At the r²SCAN level, O4 Sb1 Sc1 [P2/c, #13] shows a m<sub>e</sub>* of 0.53 m₀.